Computed values

compound, symmetry, functional, TDDFT ⟨E_abs⟩ of the F center [eV], photon energy hν of the lowest F-centre band component (TDDFT) [eV], F-centre absorption band splitting by time-dependent density functional theory [eV]
MgK4Br6, "R-3c, No. 167", "TDDFT on the F centre (PBE0, in an embedded cluster)", 2.54, 2.22, 0.57
zinc-blende beryllia, -, "TDDFT on the F centre (PBE0, in an embedded cluster)", 5.81, 5.808, 0.00
K5BrCl4, R-3m, "TDDFT on the F centre (PBE0, in an embedded cluster)", 2.40, 2.23, 0.26
MgCs2F4, "I4/mmm, No. 139", "TDDFT on the F centre (PBE0, in an embedded cluster)", 2.93, 2.84, 0.14
Mg3SrO4, "Pm-3m, No. 221", "TDDFT on the F centre (PBE0, in an embedded cluster)", 3.90, 3.90, 0.00
Rb6OBr4, "R-3c, No. 167", "TDDFT on the F centre (PBE0, in an embedded cluster)", 1.95, 1.77, 0.40
K2NiF4-type MgRb2F4, -, "TDDFT on the F centre (PBE0, in an embedded cluster)", 3.39, 3.34, 0.14